DFT results

MoSeCl3 (#15) by r²SCAN+U+rVV10 → effective hole mass along a direction tilted 19° from the c axis 5.9 m_e, hole effective mass mh* at 19° from the (100) normal 11 m_e, hole mass along the b-axis 19 m_e